compound & space group & system & functional & remark & formation enthalpy [eV] \\
\hline
Mg3SbBi & P3m1 & neutral Bi interstitial, under -0.8% of biaxial strain in the (0001) plane, 45-atom cell, from the pure elements & PBE & doubtful: it includes the strain energy of another functional's geometry & 2.07 \\
monoclinic ordered In$_{0.4}$Ga$_{0.6}$As$_{0.6}$Sb$_{0.4}$ & Cm, no. 8 & point defect Sb$_{\mathrm{In}}^{0}$ (next to 1 As and 3 Sb), 30-atom cell, from the pure elements & WC & doubtful: it includes the strain energy of another functional's geometry & 1.38 \\
hexagonal Ge$_5$Si & P6$_3$mc, no. 186 & point defect V$_{\mathrm{Ge}}^{0}$ (site 2 of 5), 36-atom cell, Ge-rich & r2SCAN & doubtful: it includes the strain energy of another functional's geometry & 3.09 \\
trigonal ordered Cd$_{0.5}$Hg$_{0.5}$Se$_{0.5}$Te$_{0.5}$ & P3m1, no. 156 & point defect V$_{\mathrm{Se}}^{0}$, 36-atom cell, from the pure elements & LDA & - & 1.97 \\
hexagonal NbWSe$_4$ & P$\bar{6}$m2, no. 187 & point defect W$_{\mathrm{Nb}}^{0}$, 24-atom cell, from the pure elements & rev-vdW-DF2 & - & 0.88 \\
Al2AsSb & P-4m2 & neutral Al vacancy (next to 2 As and 2 Sb), 32-atom cell, from the pure elements & PET-OMat-S (machine-learned potential) & - & 2.87 \\
Na2LiGaAs2 & Cmce & neutral As vacancy (site 2 of 2), 24-atom cell, from the pure elements & PBE & - & 2.28 \\
tetragonal LaPd$_2$Sb$_2$ & P4/nmm, no. 129 & point defect O$_{\mathrm{i}}^{0}$, 30-atom cell, from the pure elements & PBEsol & - & -1.71 \\
rhombohedral ordered Na$_{0.5}$Li$_{0.5}$NbO$_3$ & R3, no. 146 & point defect Li$_{\mathrm{i}}^{0}$, 40-atom cell, from the pure elements & MACE-MPA-0 (machine-learned potential) & - & -1.16 \\
monoclinic YGa$_4$AlN$_6$ & Cm, no. 8 & point defect Al$_{\mathrm{i}}^{0}$, 36-atom cell, from the pure elements & AM05 & doubtful: it includes the strain energy of another functional's geometry & 6.34 \\
open-framework elemental silicon (Si24) & - & point defect Si$_{\mathrm{i}}^{0}$, 36-atom cell, from the pure elements & SCAN & doubtful: it includes the strain energy of another functional's geometry & 2.76 \\
SnPt$_2$S$_3$Se$_3$ & - & point defect V$_{\mathrm{Se}}^{0}$ (site 3 of 3) in a sheet, 27-atom cell, from the pure elements & PBE & doubtful: it includes the strain energy of another functional's geometry & 1.84 \\